First-principles data

| Formula | System | Theory | Remark | Average length of the bonds undergoing the stretching vibration [Å] |
|---|---|---|---|---|
| clean Si(001)-(2×1) surface | band of the Ge-Si stretch of SiH2 bonded to Ge and Si (mixed with the rock of SiH2 bonded to Ge and Si; rock of SiH3 bonded to Si; 2 modes per cell) at the reacting site after the step Si2H6(g) → Si2H5* + H* (at neighbouring atoms of two dimers in one row (bare Si and bare Ge)), simulation cell of 2.4 nm² | rev-vdW-DF2 | the product may have lower forms | 2.389 |